Simulation summary

Formula & Space group & System & Theory & Remark & E$_{form}$ [eV atom⁻¹] & experiment \\
\hline
rocksalt lithium chloride & No. 225 & - & r2SCAN & - & -2.08 & formation enthalpy = -408.6 kJ/mol (298 K) \\
monoclinic ordered WS$_{0.75}$Se$_{1.25}$ & No. 8 & 55% unlike-species pairs, Cm ordering & r²SCAN+rVV10 & doubtful: it includes the strain energy of another functional's geometry & -0.74 & - \\
monoclinic AuPdCo$_2$Ge$_4$ & No. 6 & - & PBE & - & -0.14 & - \\
rhombohedral ordered Zr$_{0.5}$Ti$_{0.5}$Ge & No. 166 & - & PBE & - & -0.60 & - \\
tetragonal ScNbSi$_4$ & No. 139 & - & PET-OMat-S (machine-learned potential) & - & -0.19 & - \\
trigonal YAlN$_2$ & No. 156 & - & LDA & doubtful: it includes the strain energy of another functional's geometry & -1.60 & - \\
SmLaRh2Pt2 & Imm2 & - & PET-OMat-S (machine-learned potential) & - & -0.90 & - \\
monoclinic Cs$_3$La$_3$Si$_2$Cl$_4$ & No. 9 & - & r2SCAN & - & -1.45 & - \\
orthorhombic ScB$_2$P$_3$ & No. 63 & - & rev-vdW-DF2 & - & -0.19 & - \\
PbZnTe2 & R3m & - & r2SCAN & doubtful: it includes the strain energy of another functional's geometry & -0.38 & - \\
cubic copper(I) telluride & No. 225 & - & PET-OMat-S (machine-learned potential) & - & 0.10 & Cu2Te (phase not stated): formation enthalpy = -10 kcal/mol (298 K) \\
trigonal InGa$_2$N$_2$Sb & No. 156 & - & PBE & - & -0.16 & - \\